Simulation summary

With RPBE//r2SCAN+rVV10, we obtain for the reaction O-Ta(NMe2)4* + H2O2 → O-Ta(NMe2)3(OOH)* + HNMe2 (co-reactant's ligand exchange; following O-H* + Ta(NMe2)5 → O-Ta(NMe2)4* + HNMe2; the grafted Ta is bonded to one O of the surface) on α-cristobalite SiO2(101) with 4.9 single silanols per nm² (1.63 nm² cell) (remark: not checked against measurements) an adsorption energy E_ads of the reactant (negative = exothermic) of -0.21 eV, a reaction energy after byproduct desorption, relative to the separated reactants of -0.88 eV, a reaction energy from separated reactants to separated products at the most favorable site found of -1.17 eV, a reaction energy from isolated reactants to adsorbed products (before desorption) of -1.04 eV and a desorption energy of the gas-phase product of 0.16 eV.
Calculations on the reaction Ge-H* + InMe3 → Ge-Me* + InHMe2 (ligand's swap with surface hydrogen) on Ge(100)-(2×1), with one H on each dimer atom (1.28 nm² cell) with rev-vdW-DF2//r2SCAN+rVV10 (remark: not checked against measurements) yield an E_ads before reaction (negative = bound) of -0.47 eV, a net reaction energy including product desorption, from separated reactants to separated products of -0.10 eV, a reaction energy from separated reactants to adsorbed products, before desorption of -0.45 eV and a desorption energy of the gaseous product of 0.35 eV.
With RPBE//r2SCAN+rVV10, we obtain for the reaction Ga(CH3)3(g) → Ga(CH3)2* + CH3* (dissociative adsorption) at two top atoms that face each other across a trough (bare Si and bare Si) on otherwise hydrogen-covered silicon (110) surface (1.25 nm² surface cell) (remark: not checked against measurements) an E_ads before reaction (negative = bound) of 0.24 eV and an E_rxn (product vs. separated reactants) of -1.88 eV.
With rev-vdW-DF2//r2SCAN+rVV10, we obtain for the ligand transfer F* + Hacac → acac* + HF, which hands acac to a top Si atom (originally bonded to 3 N and 1 F) on (0001)-oriented β-Si3N4 with a mixed surface termination of F (6.0 per nm²) and NH (6.0 per nm²) (1.50 nm² surface cell) (remark: not checked against measurements) an E_ads before reaction (negative = bound) of -0.46 eV, a reaction energy ΔE = E(separated products) − E(separated reactants) of 0.61 eV, a reaction energy from the separated reactants to the adsorbed products, before desorption of 0.39 eV and a product desorption energy of 0.22 eV.